Task: estimate the vdW-DF3-opt1 result for Al1 As1 B2 P2 (space group No. 5).
Answer: hole eff. mass (directional harmonic avg.) 0.270 m₀

Task: estimate the rev-vdW-DF2 result for GeS2 (space group P42/nmc).
Answer: hole eff. mass (directional harmonic avg.) 1.023 m₀, shear modulus (VRH average) 18.31 GPa, Hill Young's modulus EH 46.25 GPa, C11 139.8 GPa, C12 -0.77 GPa and C13 13.98 GPa
Experiment gives GeS2 (amorphous) a shear modulus of 8.9 GPa and a Young's modulus of 20 GPa.

Q: What does r2SCAN+D3(BJ) give for a freestanding sheet of Ga1 In1 Se2 (space group No. 156) (thickness of 3 layers)?
A: The hole eff. mass (directional harmonic avg.) is 3.437 m₀.

Q: What does HSE12s give for Be2 Cu1 Ga1 S4 (space group No. 121)?
A: The hole eff. mass (directional harmonic avg.) is 0.529 m₀.